Simulation summary

| crystal | theory | remark | n-type Schottky barrier [eV] | p-type Schottky barrier [eV] |
|---|---|---|---|---|
| MoSi2(001)/BaSrTi2O6(100) [perovskite (110)] contact | r2SCAN+rVV10 with HSE06 band edges | this method failed a lab check: a barrier's change between two metals on one substrate | 0.08 | 3.23 |